DFT results

Formula & Case & Functional & Remark & Result \\
\hline
O vacancy with 2 added F atoms near the amorphous HfO$_2$/amorphous Al$_2$O$_3$ interface & depth in a-Al$_2$O$_3$ = 0.1 Å, relative to interface 1 & r2SCAN meta-GGA & one site in one model; a metastable level in HSE06; includes a wider rearrangement of the stack; involves a charge at which the stack's own anions bond to each other; its depth differs with its charge; the same calculation in HSE06 missed its lab check & E(+2/+1) − E$_V$, with E$_V$ of amorphous HfO$_2$ 0.57 eV \\
interstitial oxygen near the interface between amorphous HfO$_2$ and the underlying amorphous SiO$_2$ & 2.1 Å from interface 2 in the amorphous HfO$_2$ layer, with 1 Hf and 1 Si nearest neighbors at charge 0 versus 2 Hf and 1 Si at charge -2 & r2SCAN meta-GGA & one site in one model; a metastable level in HSE06; its depth differs with its charge; the same calculation in HSE06 missed its lab check & E(-1/-2) − E$_V$, with E$_V$ of amorphous HfO$_2$ 0.93 eV \\